CuNi3Sn2Sb (Cm) by r2SCAN → a 11.95 angstrom, b-axis length 4.004 angstrom, unit cell dimension c 5.128 angstrom
SrPF (Cmcm) by HSE06 → volume per atom 19.2 Å³/atom
Mn2FeGe3 (Cmmm), neutral Ge vacancy (site 1 of 2), 36-atom cell, from the pure elements by SevenNet-0 (machine-learned potential) → formation energy E_f 1.75 eV
Co3CuAl4 (P2/m) by MACE-MPA-0 (machine-learned potential) → bulk modulus 158 GPa
W3Mo2 (Fmmm) by r2SCAN → density of states within about 0.2 eV of the Fermi energy 0.468 states/eV per atom
Co4NiCu2 (R-3m) by r2SCAN → density of states within about 0.2 eV of the Fermi energy 0.655 states/eV per atom, spin polarization around the Fermi energy -55.75 %, maximum atom-resolved spin moment 1.848 Bohr magnetons
L12 MnNi3 (Pm-3m), Ru substituting for Ni, 1 in 24 by r2SCAN (remark: doubtful) → ΔE_sub 0.86 eV
MgHfZn11 (P-1), Ag replacing Zn (site 5 of 7), substituted fraction x = 1/22 by r2SCAN → density of states within about 0.4 eV of the Fermi energy 0.226 states/eV per atom
Ta6Ir5Ru3Al2 (I4mm) by rSCAN → density of states within about 0.4 eV of the Fermi energy 0.655 states/eV per atom
Ag2TeS2Se (Cmc21) by PET-OMAD-S (machine-learned potential) → lowest ω_opt(Γ) (< 0 if imaginary) 27.83 cm⁻¹
Mg2InBi (P4/mmm) by r2SCAN+SOC → density of states within about 0.4 eV of the Fermi energy 0.358 states/eV per atom
CaY2ZrAs4 (P2/m), La replacing Ca, substituted fraction x = 1/4 by PBEsol → density of states within about 0.4 eV of the Fermi energy 0.180 states/eV per atom
LaAgCuGe2(100) surface (I-4m2), film 4.3 angstroms in thickness by PBEsol → density of states within about 0.2 eV of the Fermi energy 0.449 states/eV per atom
cubic nickel(II) oxide by vdW-DF2 (remark: not the ground state) → density of states within about 0.4 eV of the Fermi energy 0.465 states/eV per atom, maximum atom-resolved spin moment 1.484 Bohr magnetons; vs observed: ordered moment 2 μB (for Ni, bulk)
Zr3AlCN (P-3m1), neutral missing C atom, calculated in a cell of 36 atoms by PBEsol → average displacement of first-nearest-neighbor atoms away from the defect site 0.066 angstrom, maximum host-atom displacement Δr_max 0.070 angstrom
Ca2CdI6 (P-31m), atomically thin sheet, layer count 2 by rVV10 → conduction band minimum below the vacuum level 4.19 eV